Calculated properties

compound; system; method; remark; result
free-standing (101) slab of polar orthorhombic (Pca21) Hf₀.₅Zr₀.₅O₂ with 12 cation layers; spontaneous polarization along c, Hf/Zr/Hf/Zr plane sequence, bare slab; r2SCAN+rVV10; "not checked against measurements; it may have no barrier to the lower form; only metastable"; "mean Bader charge of the cations in cation layer 1 from the face the polarization points toward 2.57 e; mean Bader charge of the cations in cation layer 2 from the face the polarization points toward 2.65 e; mean Bader charge of the cations in cation layer 3 from the face the polarization points toward 2.67 e; mean Bader charge of the cations in cation layer 4 from the face the polarization points toward 2.67 e; mean Bader charge of the cations in cation layer 5 from the face the polarization points toward 2.67 e; mean Bader charge of the cations in cation layer 6 from the face the polarization points toward 2.67 e"
unsupported 10-cation-layer HfO₂ (011) slab cleaved from the monoclinic P21/c phase; bare surfaces; r2SCAN+rVV10; not checked against measurements; "avg. cation Bader charge, cation layer no. 1 from surface, avg. of both faces 2.58 e; avg. cation Bader charge, cation layer no. 2 from surface, avg. of both faces 2.64 e; avg. cation Bader charge, cation layer no. 3 from surface, avg. of both faces 2.65 e; avg. cation Bader charge, cation layer no. 4 from surface, avg. of both faces 2.65 e; avg. cation Bader charge, cation layer no. 5 from surface, avg. of both faces 2.65 e"
a free-standing (10-10) film of 6 cation layers cut from wurtzite (P63mc) ZnO; 2×1 cell, with 1 × (O replaced by 2 Cl) on each face per 34 Å² cell; r2SCAN+rVV10; not checked against measurements; "avg. cation Bader charge, cation layer no. 1 from surface, avg. of both faces 1.24 e; avg. cation Bader charge, cation layer no. 2 from surface, avg. of both faces 1.27 e; avg. cation Bader charge, cation layer no. 3 from surface, avg. of both faces 1.27 e"
a free-standing (100) film of 6 cation layers cut from antipolar orthorhombic (Pbca) ZrO2; indexed on a 10.1 × 5.3 × 5.1 Å cell, with 1 × (O added as a peroxide) on each face per 27 Å² cell; r2SCAN+rVV10; not checked against measurements; "avg. cation Bader charge, cation layer no. 1 from surface, avg. of both faces 2.62 e; avg. cation Bader charge, cation layer no. 2 from surface, avg. of both faces 2.67 e; avg. cation Bader charge, cation layer no. 3 from surface, avg. of both faces 2.68 e"
free-standing rock-salt (Fm-3m) MgO(110) slab with 10 cation layers; in-plane cell optimized, areas taken as A0 (as cut), no surface passivation; r2SCAN+rVV10; not checked against measurements; "avg. cation Bader charge, cation layer no. 1 from surface, avg. of both faces 1.65 e; avg. cation Bader charge, cation layer no. 2 from surface, avg. of both faces 1.66 e; avg. cation Bader charge, cation layer no. 3 from surface, avg. of both faces 1.67 e; avg. cation Bader charge, cation layer no. 4 from surface, avg. of both faces 1.67 e; avg. cation Bader charge, cation layer no. 5 from surface, avg. of both faces 1.67 e"
substrate-free film with 3 layers of cations cut parallel to (100) from a theta-phase Al₂O₃ crystal (C2/m); Miller indices referred to a 11.8 × 2.9 × 5.6 Å cell, clean surface; r2SCAN+rVV10; not checked against measurements; "average net cation charge from Bader analysis in cation layer 1, counted from the termination with the higher vacuum level 2.49 e; average net cation charge from Bader analysis in cation layer 2, counted from the termination with the higher vacuum level 2.50 e; average net cation charge from Bader analysis in cation layer 3, counted from the termination with the higher vacuum level 2.50 e"
unsupported (112̄0) nanosheet of 7 cation layers taken from the wurtzite polymorph of GaN (P6_3mc); bare surfaces; r2SCAN+rVV10; not checked against measurements; "avg. cation Bader charge, cation layer no. 1 from surface, avg. of both faces 1.52 e; avg. cation Bader charge, cation layer no. 2 from surface, avg. of both faces 1.62 e; avg. cation Bader charge, cation layer no. 3 from surface, avg. of both faces 1.61 e; avg. cation Bader charge, cation layer no. 4 from surface, avg. of both faces 1.62 e"
free-standing rutile (P42/mnm) TiO₂(110) slab with 4 cation layers; 2×1 cell of area 38 Å², 2 O on each side replaced one-for-one with NH; r2SCAN+rVV10; not checked against measurements; "avg. cation Bader charge, cation layer no. 1 from surface, avg. of both faces 2.28 e; avg. cation Bader charge, cation layer no. 2 from surface, avg. of both faces 2.34 e"
freestanding Ga₂O₃ membrane with (010) faces and 10 cation layers, taken from the β polymorph (C2/m); indexed with a = 12.2 Å, b = 3.0 Å, c = 5.8 Å, coverage of 2 H₂O per 69 Å² on each surface; r2SCAN+rVV10; not checked against measurements; "avg. cation Bader charge, cation layer no. 1 from surface, avg. of both faces 1.91 e; avg. cation Bader charge, cation layer no. 2 from surface, avg. of both faces 1.92 e; avg. cation Bader charge, cation layer no. 3 from surface, avg. of both faces 1.96 e; avg. cation Bader charge, cation layer no. 4 from surface, avg. of both faces 1.95 e; avg. cation Bader charge, cation layer no. 5 from surface, avg. of both faces 1.96 e"